Calculated properties

* surface reaction Si3H8* → SiH3SiH2SiH2* + H* on CsCl-type RuSi (110), Ru/Si-terminated, carrying 12.3 F per nm² beforehand, periodic surface cell of 0.97 square nanometres: harmonic transition-state theory on rev-vdW-DF2 (remark: this method missed its lab check on clean surfaces' barriers; the surface itself rearranges; the layer rearranges into a lower form than its reference; an adsorbed state may be short-lived; it may split as it lands; the layer has a lower arrangement that the search missed; counts from the reactant's rearranged layer; may include a further rebuilding of the surface) log10(kf/s⁻¹) at 200 °C 8.7, log10(kf/s⁻¹) at 300 °C 9.5, log10(kf/s⁻¹) at 400 °C 10.0
* non-crystalline In–Ga–Zn oxide with [In]:[Ga]:[Zn] = 4:1:1, Zn atom (bonded to 4 O; 3.86 Å from the defect) at interstitial H (charge -1; as H on metal; nearest metals Ga at 1.6 Å, Zn at 1.8 Å, In at 2.5 Å, Zn at 2.7 Å and Ga at 3.1 Å): LAK on r2SCAN geometries (remark: such values missed their lab check; a learned potential made the glass; usually not the lowest form at this charge; includes a lasting rearrangement of the glass; the sign means little, as η is near 1) ⁶⁷Zn C_Q 25.2 MHz
* isolated Mn(ads) on biaxially strained Cu(110) (ε = −1.5%, compressive): transition-state theory on RPBE with r2SCAN+rVV10's prefactor (remark: not checked against measurements; the prefactor is assumed, and may be tenfold off) surface exchange rate per path for the adatom at 25 °C 4.9e+09 s⁻¹, surface exchange rate per path for the adatom at 100 °C 1.6e+10 s⁻¹, surface exchange rate per path for the adatom at 250 °C 6.4e+10 s⁻¹
* non-crystalline In–Ga–Zn oxide with [In]:[Ga]:[Zn] = 2:3:1, In atom (bonded to 6 O; 3.12 Å from the defect) at an O vacancy holding two H (charge 0; as two H on metals; the missing O was bonded to 1 In and 2 Ga; nearest metals In at 1.9 Å, Ga at 2.0 Å, Ga at 2.5 Å, Ga at 3.2 Å and Ga at 3.6 Å): r²SCAN (remark: such values missed their lab check, which had only other elements; a learned potential made the glass; includes a lasting rearrangement of the glass) ¹¹⁵In nuclear quadrupole coupling constant (C_Q) -69 MHz, ηQ 0.81
* (2×1)-reconstructed Si0.5Ge0.5(100) surface with each dimer atom terminated by one fluorine atom, etch step F2(g) → F (on a further Si) + F (on the site's own Si), with the surface's Ge-Si and Si-Ge parted (the first reaction of F2 near the Si-Si back bond of (*Ge)(*Si)SiF2; once the site has reacted with 1 F2), at a site with one Si that starts bonded to F at 1.59, F at 1.59, Si at 2.34 and Ge at 2.38 Å, 1.22 nm² cell: r2SCAN+rVV10 (remark: one random arrangement of the alloy) zero-point vibrational energy (ZPVE) correction to the pre-reaction adsorption energy 0.02 eV, zero-point energy correction to the reaction energy relative to the separated reactants 0.07 eV
* polar orthorhombic (Pca21) HfO2 with Al on 3.12% of the cation sites and V on 3.12% of the cation sites, stress-free, one quasi-random Hf30AlVO64 cell, uniform polarization reversal with the polar and spacer layers swapping roles: r²SCAN (remark: not checked against measurements) polarization switching barrier 28.8 meV per formula unit, reaction energy of polarization switching, E_final − E_initial, without dopant rearrangement -3.6 meV per formula unit, spontaneous polarization Ps (half the switched charge along c) 44.4 μC/cm²
* substrate-free Hf0.5Zr0.5O2 film with a thickness of 16 cation layers, cut parallel to the (011) plane of the polar Pca21 crystal, [001] polar axis, Hf and Zr on alternating atomic planes, pristine surfaces: r2SCAN+rVV10 (remark: not checked against measurements; it may have no barrier to the lower form; only metastable) effective coordination number CN_eff for cation plane 1, starting from the surface with positive polarization charge 5.3, effective coordination number CN_eff for cation plane 2, starting from the surface with positive polarization charge 6.7, effective coordination number CN_eff for cation plane 3, starting from the surface with positive polarization charge 6.2, effective coordination number CN_eff for cation plane 4, starting from the surface with positive polarization charge 6.5, effective coordination number CN_eff for cation plane 5, starting from the surface with positive polarization charge 6.4, effective coordination number CN_eff for cation plane 6, starting from the surface with positive polarization charge 6.5
* otherwise H-passivated 3C-SiC(001)-2×1, reaction SiHCl(g) → SiHCl* (addition to dangling bonds; one Si atom bonds to the bare site) at a bare Si atom, neighbouring Si atom carrying H, lateral cell area 1.52 nm²: r2SCAN+rVV10 ZPE correction to the reaction energy, separated reactants → product 0.09 eV
* Au(111) strained +3% biaxially: RPBE E_vac − EF 4.8 eV
* Al2Sc in Fd-3m, unsupported 1.09-nm-thick nanosheet with (111) faces, made, slab of 9 atomic planes cleaved to leave Al 1.64 Å above the underlying Sc plane on each face, conduction along [10-1] at 300 K: r²SCAN (remark: not checked against measurements) ballistic conductance normalised to width 7.64 G₀/nm, specific ballistic conductance Gb/A 0.543 ×10¹⁵ S/m², conductance per unit cross section relative to bulk in the ballistic limit 0.997, conductivity ratio σ/σ_bulk assuming equal, constant relaxation times 0.963
* deposition of solid Rh by RhF6(g) + B2H6(g) → Rh(s) + 2 BF3(g) + 3 H2(g): CCSD(T) with measured sublimation enthalpies heat of reaction at 298 K (ΔH) -17.49 eV
* reaction MoH2(EtCp)2* → MoH2(cyclo[C(CH2CH2)CHCHCHCH])(EtCp)* + H* on Mo(110) precovered with 9.1 H per nm², periodic surface cell of 1.75 square nanometres: r2SCAN+rVV10//rev-vdW-DF2 (remark: the same calculation in rev-vdW-DF2 missed its lab check on clean surfaces' barriers) ETS − E(gas-phase reactant) -3.92 eV, ΔΔE_TS (covered − clean, each vs. gas phase) 0.59 eV